Au5Cu3Ni [Fmm2] by r2SCAN (remark: doubtful: it includes the strain energy of another functional's geometry) => energy relative to the composition-weighted average of Au5Cu4 and Au5Ni4 in their I4/mmm forms -2.450 meV per atom